DFT results

We ran r2SCAN meta-GGA on In3Al5PAs7 (Pm, monoclinic) and found that its unit-cell parameter a is 7.113 Å, its lattice parameter b is 4.108 Å, its c lattice constant is 13.60 Å, its ρ is 4.388 g/cm^3, its average nearest-neighbour interatomic distance is 2.470 Å and its lattice angle β of the conventional cell is 99.93 degrees.